1. a single Cr adatom at a B step (with a triangular microfacet) of Pd(111): transition-state theory on RPBE with PBEsol's prefactor (remark: the same calculation in r2SCAN+rVV10 missed its lab check on barriers; the adatom is metastable, as it's lower once it enters or rearranges the surface; the slab's magnetism may be an artefact; only a scale, as the barrier is under 3 kT) on-terrace surface-diffusion hopping rate per path at 25 °C 2.1e+11 s⁻¹, on-terrace surface-diffusion hopping rate per path at 100 °C 3.4e+11 s⁻¹, on-terrace surface-diffusion hopping rate per path at 250 °C 5.8e+11 s⁻¹, on-terrace surface-diffusion hopping rate per path at 400 °C 7.9e+11 s⁻¹
2. isolated Ir adatom at the B-type step (triangular microfacet) on Os(0001): transition-state theory on RPBE with r2SCAN+rVV10's prefactor (remark: the same calculation in r2SCAN+rVV10 missed its lab check on barriers) on-terrace surface-diffusion hopping rate per path at 25 °C 8.7 s⁻¹, on-terrace surface-diffusion hopping rate per path at 100 °C 1800 s⁻¹, on-terrace surface-diffusion hopping rate per path at 250 °C 790000 s⁻¹, on-terrace surface-diffusion hopping rate per path at 400 °C 2.3e+07 s⁻¹